First-principles data

Task: estimate the TASK on r2SCAN+rVV10 geometries result for a shorted capacitor of polar (Pca21) Hf0.5Zr0.5O2 (111) between Ru(0001) electrodes (6 cation planes thick, ordered alloy, hcp Ru strained to fit the film, abrupt single-domain model, polarization counted from cubic fluorite, with 1/2 O added for each outermost cation at its top interface, polarized toward the top interface) (remark: not checked against measurements).
Answer: out-of-plane electric field E_film (negative if opposed to the polarization P) 4.1 MV/cm

Task: estimate the LDA on r2SCAN+rVV10 geometries result for a shorted capacitor of polar (Pca21) HfO2 (111) between Pt(111) electrodes (6 cation planes thick, fcc Pt strained to fit the film, abrupt single-domain model, polarization counted from cubic fluorite) (remark: not checked against measurements; an electrode reconstructed).
Answer: out-of-plane electric field E_film (negative if opposed to the polarization P) 0.7 MV/cm